Simulation summary

a-InGaZnO4 (cooling rate 3 K/ps), Zn atom (bonded to 5 O; to 4 O without the defect; 2.53 Å from the defect) at interstitial H (charge +1; as a hydroxyl; nearest metals Zn at 2.4 Å, Zn at 2.5 Å, In at 2.6 Å, In at 2.8 Å and Ga at 3.3 Å)
functional: DFT (r2SCAN)
remark: such values missed their lab check; a learned potential made the glass; the sign means little, as η is near 1
QCC C_Q for Zn-67: -5.0 MHz
EFG asymmetry parameter η: 0.96